1. TaTe4 (P4/mcc), +1.6% uniaxial strain along [001]: r2SCAN strain-induced change in total energy 2.371 meV per atom, stress along the uniaxial loading direction (positive for tension) 1.534 GPa
2. Na2CuAs (Cmcm), +2% uniaxial strain along [001], other dimensions held: PBEsol strain-induced change in total energy 1.592 meV per atom, stress along the uniaxial loading direction (positive for tension) 1.204 GPa
3. zinc-blende ZnSe (F-43m), +0.75% uniaxial strain along [110]: r2SCAN strain-induced change in total energy 0.324 meV per atom, stress along the uniaxial loading direction (positive for tension) 0.607 GPa
4. orthorhombic Pt2Mo (Immm), uniaxially strained by -2% along [010]: MEAM (force field) strain-induced change in total energy 3.548 meV per atom, stress along the uniaxial loading direction (positive for tension) -3.796 GPa
5. tetragonal Pt8Co (I4/mmm), +1.5% (001) biaxial strain: SevenNet-0 (machine-learned potential) strain-induced change in total energy 2.134 meV per atom, average in-plane stress (σ_xx + σ_yy)/2 (tensile > 0) 1.419 GPa
6. tetragonal GaMnGe (P4/nmm), uniaxially strained by -0.8% along [100]: MACE-MPA-0 (machine-learned potential) strain-induced change in total energy 0.368 meV per atom, stress along the uniaxial loading direction (positive for tension) -0.986 GPa
7. HfNi5 (Cmmm), +3% biaxial strain in the (100) plane: r2SCAN strain-induced change in total energy 14.44 meV per atom, average in-plane stress (σ_xx + σ_yy)/2 (tensile > 0) 5.950 GPa
8. rhombohedral ordered Sr0.5Ca0.5S (R-3m), +2% (10-10) biaxial strain: AM05 strain-induced change in total energy 6.556 meV per atom, average in-plane stress (σ_xx + σ_yy)/2 (tensile > 0) 2.059 GPa